Calculated properties

Calculations on Ag6 Ga1 Mg5 (#71) with r²SCAN yield a density of states at the Fermi energy of 0.26 per eV per atom. With r²SCAN, we obtain for Ag1 Ga1 S1 Se1 (#24) an average Bader charge of Ag of 0.40 e, an average Bader charge of Ga of 1.21 e, an average Bader charge of Se of -0.73 e and an average Bader charge of S of -0.88 e. With r2SCAN+rVV10, we obtain for KLiPaCl6 (P-31c) a theoretical band-gap energy of 1.4 eV. Calculations on Ni1 Rh1 Ta2 (#139) with r²SCAN yield a NN Ta–Ni separation of 2.75 Å and a NN Ta–Rh separation of 2.75 Å. With r2SCAN+U+rVV10, we obtain for Cl5 Co1 Cu1 K1 (#15) a NN Co–Cl separation of 2.26 Å, a NN Cu–Cl separation of 2.27 Å and a NN K–Cl separation of 3.11 Å. With r²SCAN, we obtain for Cr3 Na4 Np1 S8 (#166) an atomic volume of 19 Å^3/atom. With r²SCAN, we obtain for Pd1 Sc1 Zn3 (#221) an atomic volume of 16 Å^3/atom. With r²SCAN, we obtain for F2 I1 K1 Pb1 (#63) an atomic volume of 25 Å^3/atom.